formula	space group	method	result
C<sub>10</sub>H<sub>16</sub>ClNO<sub>4</sub>	P2<sub>1</sub>/m, no. 11	r²SCAN+rVV10	nearest neighbours (H–N) 1.03 Å; nearest neighbours (C–H) 1.08 Å; nearest neighbours (C–C) 1.39 Å; nearest neighbours (O–Cl) 1.44 Å
HfTaRu2	P4/mmm	DFT (r2SCAN)	nearest neighbours (Ta–Ru) 2.74 Å; nearest neighbours (Hf–Ru) 2.79 Å
TaRu<sub>2</sub>Te<sub>6</sub>	C2/m, no. 12	r²SCAN+rVV10	nearest neighbours (Ru–Te) 2.57 Å; nearest neighbours (Ta–Te) 2.78 Å
SrAg<sub>2</sub>CuF<sub>6</sub>	P2<sub>1</sub>/c, no. 14	DFT (r2SCAN)	nearest neighbours (Cu–F) 1.91 Å; nearest neighbours (Ag–F) 2.36 Å; nearest neighbours (Sr–F) 2.40 Å